Simulation summary

the Ru-rich antiphase boundary on (1 1 1) with displacement vector 1/2[1 -1 1] in CsCl-type RuAl | r2SCAN | circumradius of the largest empty Delaunay sphere through the nuclei 1.72 Å
asymmetric 40.5° grain boundary (5 -14 3)/(-5 -13 6) (Σ23) in bcc Ta | r2SCAN | circumradius of the largest empty Delaunay sphere through the nuclei 2.22 Å
Σ43 (335)[1-10] symmetric tilt grain boundary in rock-salt TaC | r2SCAN | r_void,max (void center to nearest nucleus) 2.00 Å
the Σ17 (410)[001] symmetric tilt grain boundary in rock-salt MgO | r2SCAN | r_void,max (void center to nearest nucleus) 2.73 Å
[11-2] symmetric tilt Σ25(534) grain boundary in fcc-Rh | r2SCAN | r_void,max (void center to nearest nucleus) 2.18 Å
the Σ73 (981)[-111] symmetric tilt grain boundary in bcc W | r2SCAN | r_void,max (void center to nearest nucleus) 2.04 Å
Σ13 (31-40)[0001] symmetric tilt grain boundary in hcp Zr | r2SCAN (remark: r2SCAN puts another bulk phase lower; may depend on the cell's size; the boundary is a wide layer) | r_void,max (void center to nearest nucleus) 2.26 Å
β-Sn STGB with boundary plane (301) and tilt axis [010] | r2SCAN (remark: r2SCAN puts another bulk phase lower; may depend on the cell's size) | r_void,max (void center to nearest nucleus) 2.34 Å
asymmetric 90° grain boundary (-2 -2 1)/(1 2 -2) in C49 ZrSi2 | r2SCAN (remark: nearly the same lattice carries on across it, as at a twin) | circumradius of the largest empty Delaunay sphere through the nuclei 2.14 Å
Sc-rich APB on (1 0 0) with R = 1/2[1 -1 1] in CsCl-type ScAl | r2SCAN (remark: without spin, though a magnetic state lies lower) | circumradius of the largest empty Delaunay sphere through the nuclei 2.03 Å
antiphase boundary on (0 1 1) with displacement vector 1/2[1 0 0] in fluorite CoSi2 | r2SCAN | circumradius of the largest empty Delaunay sphere through the nuclei 2.30 Å
Σ77 (645)[11-2] symmetric tilt grain boundary in CsCl-type NiAl | r2SCAN (remark: a lower structure may exist; may depend on the cell's size) | r_void,max (void center to nearest nucleus) 2.07 Å
(43-73)-twin boundary in A3-structured Ru | r2SCAN (remark: a lower structure may exist; may depend on the cell's size) | r_void,max (void center to nearest nucleus) 2.16 Å
the (11-22)[1-100] symmetric tilt grain boundary in hcp Re | r2SCAN | r_void,max (void center to nearest nucleus) 2.06 Å
asymmetric 46.4° grain boundary (12 -11 5)/(16 -3 -5) (Σ29) in L12 Al3Sc | r2SCAN | circumradius of the largest empty Delaunay sphere through the nuclei 2.42 Å
(107)[010] symmetric tilt boundary of C11b-MoSi2 | r2SCAN | r_void,max (void center to nearest nucleus) 2.11 Å
Σ31 (651)[-111] symmetric tilt grain boundary in fcc Cu | r2SCAN | r_void,max (void center to nearest nucleus) 2.00 Å
the Σ17 (334)[1-10] symmetric tilt grain boundary in rock-salt TiN | r2SCAN | r_void,max (void center to nearest nucleus) 1.98 Å
Σ41 (338)[1-10] symmetric tilt grain boundary in bcc Mo | r2SCAN | r_void,max (void center to nearest nucleus) 2.20 Å
(307)[010] symmetric tilt boundary of C11b-WSi2 | r2SCAN | r_void,max (void center to nearest nucleus) 2.10 Å
Σ83 (735)[11-2] symmetric tilt grain boundary in rock-salt HfN | r2SCAN | r_void,max (void center to nearest nucleus) 2.55 Å
[001] asymmetric tilt Σ5 (740)/(810) GB of fcc-Al | r2SCAN | r_void,max (void center to nearest nucleus) 2.31 Å
Σ3 [1-10] tilt ATGB in fcc Ir with (55-1) and (117) terminating planes | r2SCAN | r_void,max (void center to nearest nucleus) 2.07 Å
Σ5 (210)[001] symmetric tilt grain boundary in diamond-cubic Ge | r2SCAN | r_void,max (void center to nearest nucleus) 2.64 Å
the Σ41 (540)[001] symmetric tilt grain boundary in CsCl-type IrAl | r2SCAN (remark: a lower structure may exist; may depend on the cell's size) | r_void,max (void center to nearest nucleus) 2.21 Å
Σ3 [1-10] (771)/(113) asymmetrical tilt grain boundary in diamond-structure carbon | r2SCAN (remark: a lower structure may exist; may depend on the cell's size) | r_void,max (void center to nearest nucleus) 1.89 Å
Σ13 [001] symmetric tilt grain boundary with (320) boundary planes in RhAl (CsCl structure) | r2SCAN | r_void,max (void center to nearest nucleus) 2.19 Å
(100) twin boundary in the monoclinic phase of HfO2 | r2SCAN | r_void,max (void center to nearest nucleus) 2.03 Å
Σ9 (110) twist grain boundary in bcc Nb | r2SCAN | r_void,max (void center to nearest nucleus) 1.98 Å
symmetric [1-100] tilt GB on the (22-41) plane in hcp Os | r2SCAN | r_void,max (void center to nearest nucleus) 2.10 Å
the Σ5 (210)[001] symmetric tilt grain boundary in bcc Fe | r2SCAN (remark: r2SCAN probably overstates its magnetism) | r_void,max (void center to nearest nucleus) 2.01 Å
Σ65 (810)[001] symmetric tilt grain boundary in diamond-cubic Si | r2SCAN | r_void,max (void center to nearest nucleus) 2.66 Å